At the r²SCAN level, Ti$_2$ScN$_2$ [Immm] shows a phonon-limited resistivity at 300 K along the best direction in r2SCAN of 23.22 μΩ cm. According to r²SCAN, AlPtCa [Pnma] has a phonon-limited resistivity at 300 K along the best direction in r2SCAN of 14.34 μΩ cm.